| compound | space group | system | theory | remark | result | observed |
|---|---|---|---|---|---|---|
| Li2La6Y2Si6O24(O2) | P-1 | - | r²SCAN | - | calculated electronic band gap 3.57 eV | - |
| La₂NSe | P4/nmm, tetragonal | (103) face | r²SCAN | - | surface energy per unit area 0.57 J m⁻² | - |
| Cs₂HgSnSe₄ | P4₂/mcm, tetragonal | - | r²SCAN+rVV10 | - | calculated density 5.74 g/cm3; ΔE vs. competing phases 28 meV/atom; E_coh 2.96 eV atom⁻¹ | - |
| HfTa₃PbB₄ | Cmcm, orthorhombic | - | r²SCAN | - | magnetic moment per atom 0.00 μ_B/atom | - |
| LaSmGaAlO₆ | Pc, monoclinic | (111) face | r²SCAN | - | surface energy per unit area 1.41 J m⁻² | - |
| Li3GdN2 | Ia-3 | - | HSE | - | calculated electronic band gap 3.02 eV | - |
| NaSrGaO3 | Cc | - | r²SCAN | - | formation energy -2.33 eV atom⁻¹ | - |
| Ni2CuZn2Si | P4/mmm | - | GGA-PBEsol | - | magnetic moment per atom 0.00 μ_B/atom | - |
| K3VO4 | P213 | (110) surface | r²SCAN | - | E_vac − E_VBM 5.34 eV | - |
| Ni₃Pt₂ | P1̄, triclinic | (101) face | r²SCAN | - | surface energy per unit area 1.84 J m⁻² | - |
| rock-salt CaO | - | - | r²SCAN | - | ε∞ (r2SCAN) 3.52 | electronic permittivity = 3.28 (NaCl type) |
| Hf₂ZrO₆ | Pca2₁, orthorhombic | - | r²SCAN | - | shear modulus 114 GPa; Young's modulus 292 GPa | - |
| PdTi₁₅Sn₄O₄₀ | P1̄, triclinic | (001) face | r²SCAN | - | surface energy per unit area 1.28 J m⁻² | - |
| HfTi2In2C2 | R-3m | - | r²SCAN | - | calculated electronic band gap 0.00 eV | - |
| Ba₃Ga₃Ge₂NbO₁₄ | P321, trigonal | - | r²SCAN | - | magnetic moment per atom 0.00 μ_B/atom | - |
| Ho₆Ni₁₃Ga₃ | P3̄m1, trigonal | - | r²SCAN | 4f moments left out | magnetic moment per atom 0.00 μ_B/atom | - |
| Mg2RuF6 | P42/mnm | - | r²SCAN | - | calculated density 4.25 g/cm3; ΔE vs. competing phases 136 meV/atom; E_coh 4.64 eV atom⁻¹ | - |
| SrAl₂S₄ | I422, tetragonal | - | r²SCAN | - | magnetic moment per atom 0.00 μ_B/atom | - |
| KNaGa₂O₄ | P222₁, orthorhombic | - | HSE | - | average volume per atom 14.2 Å³ per atom | - |
| Ba₁₃B₆₆ | Amm2, orthorhombic | - | r²SCAN+rVV10 | - | average volume per atom 12.1 Å³ per atom | - |
| h-BN-type ZnO | P63/mmc | - | r²SCAN | - | calculated density 5.95 g/cm3; ΔE vs. competing phases 59 meV/atom; E_coh 3.71 eV atom⁻¹ | ZnO (P63mc): density = 5.67 g/cm³ (298 K), cohesive energy = 174 kcal/mol |
| OsIr | P6̄m2, hexagonal | - | r²SCAN | - | average volume per atom 14.1 Å³ per atom | - |
| Pt₅Au₄B | Cmcm, orthorhombic | - | r²SCAN | - | calculated density 19.16 g/cm3; ΔE vs. competing phases 66 meV/atom; E_coh 4.87 eV atom⁻¹; electronic density of states at the Fermi level N(EF) 0.41 per eV per atom | - |
| Ag2HgSnS4 | Pmn21 | (110) surface | r²SCAN+rVV10 | perhaps lowered by a distortion | surface energy per unit area 0.31 J m⁻² | - |
| AgAl5S8 | R-3m | - | r²SCAN+rVV10 | - | formation energy -1.16 eV atom⁻¹ | - |
| Zn₄Se₃Cl₂ | I4̄m2, tetragonal | (001) face | r²SCAN+rVV10 | - | semilocal ionisation potential IP = E_vac − EV 6.75 eV; electron affinity (semilocal DFT) 4.44 eV | - |
| murdochite-type PbCu₆O₈ | - | - | r²SCAN+U | - | average volume per atom 13.2 Å³ per atom | - |
| Tl₃Si₂₆ | R3m, rhombohedral | - | r²SCAN+rVV10 | - | formation energy 0.04 eV atom⁻¹ | - |
| Ni₅Pt₃O₁₂ | R3c, rhombohedral | - | r²SCAN+U | - | largest local moment 1.59 μ_B; volume magnetization μ0M 0.46 T; magnitude of the spin polarization at the Fermi level 100 %; lowest energy among non-FM spin configurations, referenced to FM 8 meV per magnetic atom | - |
| Ta2CSe | P3m1 | - | r²SCAN | - | calculated density 11.62 g/cm3; ΔE vs. competing phases 42 meV/atom; E_coh 7.30 eV atom⁻¹; electronic density of states at the Fermi level N(EF) 0.20 per eV per atom | - |
| LaBiSe₄ | P4/nmm, tetragonal | (103) face | r²SCAN+D4 | perhaps lowered by a distortion | surface energy per unit area 0.42 J m⁻² | - |
| Ti₃C | P3̄m1, trigonal | (0001) face | GGA-PBEsol | - | work function φ 4.62 eV | - |